K3SeTaTe3 (space group R3m), Bi dopant on a Te site, 1 in 12 by r²SCAN -> computed widest gap near the Fermi level 0.807 eV, computed gap between filled and empty levels 0.333 eV
orthorhombic copper metagermanate (space group Pmma), Mg dopant on a Cu site, 12.5% Mg by r2SCAN+D3(BJ) (remark: not the ground state) -> net spin moment of the cell 7 μB, largest spin moment on one atom 0.716 μB
InGaSn2 (space group P4/mmm), Zn substituting for Ga, 1 in 8 by GGA-PBEsol (remark: doubtful: the cells may differ in a second way, such as a distortion that only some of them made, so their differences needn't come from the stated change) -> density of states within about 0.4 eV of the Fermi level 0.471 states/eV per atom
W4Cr5 (space group I4/mmm), neutral O interstitial, 27-atom cell, Cr-rich by TM (remark: doubtful: it includes the strain energy of another functional's geometry) -> formation energy 1.51 eV